Computed values

cubic Ni3Al (trinickel aluminide) (Pm-3m, No. 221), chlorine trapped by the nickel vacancy; r2SCAN+rVV10 on rescaled r2SCAN geometries (remark: not checked against measurements; run without spin, though r2SCAN would give the crystal moments; the small cell strains the interstitial, raising its energy); common logarithm of the vacancy content per matrix atom that puts half of the Cl in Cl–vacancy complexes at 100 °C -50.0; common logarithm of the vacancy content per matrix atom that puts half of the Cl in Cl–vacancy complexes at 400 °C -27.8; common logarithm of the vacancy content per matrix atom that puts half of the Cl in Cl–vacancy complexes at 800 °C -17.6